Simulation summary

tetragonal Mg5 Pd4 Sn1 in P4/mmm, tetragonal, In<sub>Mg</sub> defect (site 3 of 3), 1-in-20 replacement by r²SCAN -> density of states within about 0.4 eV of the Fermi level 0.309 states/eV per atom
orthorhombic Au3 Mg2 Sn1 Sr3 in Amm2, orthorhombic, (010) surface, 6.7 Å thick film by N12 -> work function 2.5 eV
cubic Mo1 Ti1 V2 in Fm-3m, cubic, (110) surface, 6.5 Å thick film by LDA -> theoretical band gap 0.0 eV
cubic F6 Ta1 Tl1 in Fm-3m, cubic by r²SCAN -> electron effective mass 3.61 m_e